Calculated properties

[r²SCAN+rVV10//rev-vdW-DF2] cyclo[C(CCH)CCCHCH]* → CHCC(C)CHCHC* on Ir(211) (remark: not checked against measurements): reaction energy (each species adsorbed separately) = -0.42 eV
[optB88-vdW//r²SCAN+rVV10] amorphous HfO₂ with 6.7 OH/nm², reaction O-H* + Ru(EtCp)2 → O-Ru(EtCp)* + EtCpH (Ru(EtCp)2 = bis(ethylcyclopentadienyl)ruthenium), lateral cell area: 1.19 nm² (remark: not checked against measurements; one patch of a glass that a learned potential made): reaction energy (from the separated reactants to the adsorbed products) = -0.37 eV, reaction energy (from the separated reactants to the separated products) = 1.08 eV, reaction energy (from the separated reactants to the separated products, with the surface annealed) = 1.01 eV, desorption energy of the gaseous product = 1.45 eV
[r²SCAN+rVV10//rev-vdW-DF2] elementary step SiF₂CH₃* + * → SiFCH₃* + F* on tetragonal MoSi₂(112) with Si termination (remark: not checked against measurements): reaction energy (each species adsorbed separately) = -0.16 eV
[optB88-vdW//rev-vdW-DF2] surface reaction ZnF(ads) + H(ads) → Zn(ads) + HF(ads) on Rh(111) (remark: this method puts whole depositions too far uphill): reaction energy (each species adsorbed separately) = 0.78 eV
[r²SCAN+rVV10//rev-vdW-DF2] reaction Co(acac)* → Co(CH3C(O)CHC(CH2)O)* + H* on Co/Si-terminated CoSi(100), acac: acetylacetonate (remark: this method puts whole depositions too far uphill; the energy of spin polarization is rev-vdW-DF2's; the slab's lower magnetic state isn't used): reaction energy (each species adsorbed separately) = 0.05 eV
[optB88-vdW//rev-vdW-DF2] dissociation of adsorbed H₂O to adsorbed OH and H on Ru(101̄5) with 1.8 preadsorbed acetylacetonate ligands per nm², 1.69 nm² cell, acac: acetylacetonate (remark: not checked against measurements): reaction energy (each species adsorbed separately) = -0.47 eV
[r²SCAN+rVV10//rev-vdW-DF2] the reaction SiCl* + H* → HCl* + Si* on Si-terminated Mo3Si(110) (remark: not checked against measurements): reaction energy (each species adsorbed separately) = 0.83 eV
[r²SCAN+rVV10] bare W(110), reaction TaCl5 → TaCl5* (between the inhibitors) at a full inhibitor layer of (dimethylamino)trimethylsilane (bound by SiMe3(NMe2) → SiC5H14N* + ½ H2; 2.0 per nm²), 1.48 nm² cell (remark: not checked against measurements; the inhibitors move aside, over an unknown barrier): reaction energy (from the separated reactants to the adsorbed products) = -3.51 eV
[r²SCAN+rVV10//rev-vdW-DF2] H₂O* + O* → 2 OH* on the Si-terminated Mo₅Si₃(110) surface (remark: not checked against measurements): reaction energy (each species adsorbed separately) = -0.39 eV
[rev-vdW-DF2] Al(C₂H₅)₃F* → Al(C₂H₅)₂F* + C₂H₅* on Al-terminated γ-TiAl(110) (remark: this method puts whole depositions too far uphill): reaction energy (each species adsorbed separately) = -0.31 eV
[optB88-vdW//r²SCAN+rVV10] bare Mo(110), reaction MoO2Cl2 → MoO2Cl* + Cl* at a full inhibitor layer of trimethoxy(phenyl)silane (bound by SiPh(OMe)3 → SiC9H13O3* + ½ H2; 1.3 per nm²), less one molecule per cell,, 1.54 nm² cell (remark: not checked against measurements): reaction energy (from the separated reactants to the adsorbed products) = -5.05 eV
[optB88-vdW//rev-vdW-DF2] surface reaction TiNI₂(ads) → TiI₂(ads) + N(ads) on TiN(100) with mixed N/Ti termination (remark: this method puts whole depositions too far uphill): reaction energy (each species adsorbed separately) = 2.91 eV
[rev-vdW-DF2] decomposition of chemisorbed or physisorbed CH₂CC to surface-bound CHCC and H on Ni/Si-terminated NiSi(111) (remark: not checked against measurements): reaction energy (each species adsorbed separately) = -0.31 eV
[rev-vdW-DF2//r²SCAN+rVV10] fluorinated α-Al₂O₃ (0001) surface with an F coverage of 15.3 nm⁻², ligand transfer F* + SiCl3(CH3) → Cl* + SiFCl2(CH3), which hands Cl to a top Al atom (originally bonded to 3 O and 3 F), lateral cell area of 1.37 nm² (remark: not checked against measurements; a surface atom is also pulled from its site; the product has a lower form): reaction energy (from the separated reactants to the separated products) = 2.04 eV, desorption energy of the gaseous product = 0.51 eV
[r²SCAN+rVV10//rev-vdW-DF2] reaction AlH3* + CuCl* → AlH3Cl* + Cu* on Cu(111) (remark: this method puts whole depositions too far uphill): reaction energy (each species adsorbed separately) = -0.31 eV
[HSE06-D3(BJ)//r²SCAN+rVV10] β-Si3N4(0001) with 6.0 OH and 6.0 NH per nm², reaction O-H* + Ru(chd)(CO)3 → O-Ru(CO)3(chd·H)* (Ru(chd)(CO)3 = tricarbonyl(1,3-cyclohexadiene)ruthenium), 1.50 nm² cell (remark: not checked against measurements; the slab has a lower form): reaction energy (from the separated reactants to the adsorbed products) = 0.02 eV
[rev-vdW-DF2//r²SCAN+rVV10] Si(001)-(2×1) with SB steps lacking rebonded edge atoms and H passivation away from the reaction site, reaction SiH2Cl* + H* → SiH2* + HCl(g) (elimination from an adsorbed fragment; the group's Cl leaves with the other site's H) at two neighbouring atoms of a step's edge (Si-SiH2Cl and Si-H), 4.73 nm² slab cell (remark: not checked against measurements; the path's product lies well above the lowest): reaction energy (to the separated products) = 3.01 eV, reaction energy (to the adsorbed products, before desorption) = 2.60 eV, desorption energy of the gaseous product = 0.41 eV
[optB88-vdW//r²SCAN+rVV10] methylated a-SiO₂ representing SiOCH, with surface densities of 2.8 nm⁻² for Si-CH₃ and 1.4 nm⁻² for OH, reaction O-H* + Hf(NMe2)4 → O-Hf(NMe2)3* + HNMe2 (Hf(NMe2)4 = tetrakis(dimethylamido)hafnium) at a full inhibitor layer of butylphosphonic acid (bound by BuPO3H2 + OH* → PC4H10O3* + H2O; 0.7 per nm²), lateral cell area: 1.45 nm² (remark: not checked against measurements; one patch of a glass that a learned potential made; the slab may have a lower form): reaction energy (from the separated reactants to the adsorbed products) = -1.90 eV, reaction energy (from the separated reactants to the separated products) = -1.12 eV
[optB88-vdW//rev-vdW-DF2] surface reaction Ta(CH₃O)₃N(ads) + H(ads) → Ta(CH₃O)₂N(ads) + CH₃OH(ads) on N-terminated ε-TaN(101̄1) (remark: this method puts whole depositions too far uphill): reaction energy (each species adsorbed separately) = 1.09 eV
[RPBE//rev-vdW-DF2] dissociation of adsorbed SiI₃CH₃ into SiI₂CH₃* and I* on Si-terminated C54 TiSi₂(111) (remark: not checked against measurements): reaction energy (each species adsorbed separately) = -0.81 eV
[r²SCAN+rVV10] hydroxylated rutile SnO₂ (110) surface with terminal and bridging OH densities of 4.7 and 4.7 nm⁻² respectively, reaction O-H* + (O)2Sn(NMe2)2* → (O)3Sn(NMe2)* + HNMe2 (later ligand exchange; following O-H* + Sn(NMe2)4 → O-Sn(NMe2)3* + HNMe2 and then O-H* + O-Sn(NMe2)3* → (O)2Sn(NMe2)2* + HNMe2; the grafted Sn is bonded to two O of the surface), 1.29 nm² slab cell (remark: not checked against measurements; sensitive to the slab's thickness; the proton has already passed before the step; the starting fragment isn't quite the equation's): reaction energy (to the separated products) = 1.99 eV, reaction energy (to the separated products, at the best site found) = 1.06 eV
[rev-vdW-DF2 on r²SCAN+rVV10 geometries] non-crystalline SiCN hydrogenated to 39 at.% H (cell formula Si₃₆N₂₂C₂₈H₅₄), reaction Si-H + H2S → Si-SH + H2 of one molecule with one Si-H bond, reaction at Si having 1 Si–H, 1 Si–N and 2 Si–C bonds, cleaving a representative 1.5 Å bond to H that is coordinated to 1 Si (remark: the same calculation in r2SCAN+rVV10 missed its lab check on reaction energies; the glass is a bond-switching model): reaction energy (from the free gas and the empty glass, with the by-product removed to the gas, negative if favourable) = -0.62 eV
[rev-vdW-DF2//r²SCAN+rVV10] amorphous Ta₂O₅ with 4.7 OH/nm², reaction Mo(CO)6 → Mo(CO)5* + CO, lateral cell area: 1.27 nm² (remark: not checked against measurements; one patch of a glass that a learned potential made; the slab has a lower form): reaction energy (from the separated reactants to the adsorbed products) = 0.05 eV, reaction energy (from the separated reactants to the separated products) = 0.31 eV, desorption energy of the gaseous product = 0.26 eV
[r²SCAN+rVV10//rev-vdW-DF2] decomposition of chemisorbed or physisorbed C₂H₅ to surface-bound CH₃CH and H on Al/Co-terminated CoAl(110) (remark: not checked against measurements; the slab's lower magnetic state isn't used): reaction energy (each species adsorbed separately) = -0.55 eV
[rev-vdW-DF2//r²SCAN+rVV10] amorphous WO3 with 4.1 OH per nm² (a model of tungsten's native oxide), reaction OH* + BuPO3H2 → O2P(OH)Bu* + H2O (BuPO3H2 = butylphosphonic acid), 1.46 nm² cell (remark: not checked against measurements; one patch of a glass that a learned potential made): reaction energy (from the separated reactants to the separated products) = -1.09 eV
[HSE06-D3(BJ)//r²SCAN+rVV10 with a CCSD(T) cluster correction] otherwise H-covered 4H-SiC(000-1) with bilayer steps, reaction NH2* → NH* + H* (decomposition of an adsorbed fragment; the group's H moves to a surface Si atom that is two bonds from its site) at two neighbouring atoms of a step's edge (Si-NH2 and bare Si), 2.62 nm² cell (remark: not checked against measurements): reaction energy = 0.92 eV
[r²SCAN+rVV10//rev-vdW-DF2] the reaction H2O* + Cl* → HCl* + OH* on Ni-terminated δ-Ni2Si(100) (axes b < a < c) (remark: not checked against measurements): reaction energy (each species adsorbed separately) = 0.83 eV
[rev-vdW-DF2//r²SCAN+rVV10] bare cobalt(0001), reaction H2 → H* + H*, lateral cell area: 0.84 nm² (remark: not checked against measurements): reaction energy (from the separated reactants to the adsorbed products) = -0.98 eV
[RPBE//r²SCAN+rVV10] dimerized Si₀.₅Ge₀.₅(100)-(2×1) with all dimer atoms singly capped by fluorine, etch step (*Si)2SiF2 → the surface without it + SiF2(g) (SiF2 leaving; once the site has reacted with 1 F2), reacting Si initially bonded to two F (1.59, 1.59 Å) and two Si (2.34, 2.34 Å), breaking the 2.34 Å bond, cell area 1.22 nm² (remark: r2SCAN+rVV10 missed its lab check on desorption; one random arrangement of the alloy): reaction energy (to the separated products) = 1.93 eV
[rev-vdW-DF2] Si₂Cl₆(ads) → SiCl₂SiCl₃(ads) + Cl(ads) on Si-terminated TaSi₂(101̄2) (remark: not checked against measurements): reaction energy (each species adsorbed separately) = -1.25 eV
[rev-vdW-DF2] SiH₂I₂(ads) → SiH₂I(ads) + I(ads) on Si-terminated CoSi₂(111) (remark: not checked against measurements): reaction energy (each species adsorbed separately) = -1.33 eV
[HSE06-D3(BJ)//r²SCAN+rVV10] amorphous InGaZnO₄ with 6.9 OH/nm², reaction O-H* + O-AlMeCl* → (O)2AlCl* + CH4 (later ligand exchange; following O-H* + AlMe2Cl → O-AlMeCl* + CH4; the grafted Al is bonded to one O and one OH of the surface), 1.16 nm² slab cell (remark: not checked against measurements; one patch of a glass that a learned potential made): reaction energy (to the separated products) = 0.62 eV, reaction energy (to the separated products, at the best site found) = 0.06 eV, reaction energy (to the adsorbed products, before desorption) = 0.41 eV, desorption energy of the gaseous product = 0.21 eV